Computed values

- Ge(110), H-capped at every top Ge atom, with Cl in place of 0.7 H per nm², reaction H(surface) + HCl(g) → Cl(surface) + H2(g), 1.36 nm² surface cell: HSE06//r²SCAN+rVV10 (remark: r2SCAN+rVV10 missed its lab check on metals) ΔEr averaged over coverage from 0 to this value -0.52 eV
- Ga dangling bond (backed by three N) with added OH near the interface of HfO2 on GaN(0001), 0.7 Å into the GaN from its (0001) gallium-face interface with HfO2 (interface 1): r2SCAN meta-GGA (remark: one site in one model; the site was built around H, so may be tight; a lower structure may be missing; the passivant also bonds to other atoms; its depth differs with its charge; not checked against measurements) passivation reaction energy (negative if exothermic) exchanging atoms with O2 molecules and H2 molecules at a Fermi level at mid-gap of GaN -3.48 eV, defect passivation reaction energy from H2O evolving 1/2 H2, exothermic negative, EF at midgap of GaN -1.00 eV
- Si(OSiH3)(OH)2–OSiH3 + H2O (aqueous Si–O cleavage, SiO2 cluster model), associative mechanism, in pure water, 4 extra water molecules treated explicitly: ωB97M-V/SMD//B3LYP-D4 (remark: this method missed its lab check; in ωB97M-V/SMD it lies below a neighboring minimum, so is no barrier from that side) Gibbs free energy of TS3 (H transfer) relative to the separated reactants at 25 °C 75.1 kJ mol⁻¹
- pristine (110) surface of rutile SnO2, ordered monolayer of the carboxylic acid C12H24O2 (R-COOH → RCOO* + H*, R = undecyl, H* on a surface anion): BEEF-vdW on rev-vdW-DF2 geometries (remark: this kind of calculation missed its lab check; sensitive to the slab's thickness; at one density or more, not every molecule is bonded to the surface; at one density or more, protons moved, so the layer isn't quite the equation's product) surface coverage that minimizes the energy per molecule (out of 2.33, 3.11 and 4.66) 2.33 molecules/nm²